At the LDA (VWN) level, WReS₄ (space group P6̄m2) (pressure: 4.5 GPa) shows a net moment of 0.0 μB per atom.
According to DFT (PBEsol), Ba₂FeNbO₆ (space group P4/mmm) (remark: not the ground state) has a net moment of 0.4 μB per atom.
At the DFT (r2SCAN) level, NdGeSi (space group Imma) (ε_biax = -4.5% in the (001) plane) shows a net moment of 1.1 μB per atom.
According to DFT (PBE), paramelaconite (Cu₄O₃) (ε_biax = -3% in the (001) plane) has a net moment of 0.1 μB per atom.
According to DFT (PBE), FeRuP (space group Amm2) (at the lattice parameters of FeCoP) has a net moment of 0.4 μB per atom.
At the DFT (LDA) level, CsRbFe₄As₄ (space group Cmmm) ((100)-plane biaxial strain: -3.6%, cell clamped out of plane) shows a net moment of 0.3 μB per atom.
According to DFT (PBEsol), MnNi₄ (space group R3̄m) has a net moment of 0.4 μB per atom. Measurements on Ni0.8Mn0.2 (alloy) find a saturation moment per atom of 0.43 μB (96 K, at elevated temperature, not extrapolated to 0 K, magnetization).
At the DFT (r2SCAN) level, K2CuMn3F12 (space group R-3m) shows a net moment of 0.7 μB per atom.
According to DFT (r2SCAN), Rb2Ni3TiF12 (space group R-3m) has a net moment of 0.1 μB per atom.
At the DFT (PBE) level, Ba2HfMnO6 (space group P4/mmm) (on the lattice of Ba2TiMnO6) shows a net moment of 0.3 μB per atom.
At the DFT (LDA) level, Mn3PtN (space group P-4m2) (-2.4% biaxial strain in the (001) plane) shows a net moment of 0.0 μB per atom.
According to DFT (PBEsol), MnCoPdPt (space group Pmm2) (at the lattice parameters of MnCoPdNi) has a net moment of 1.5 μB per atom.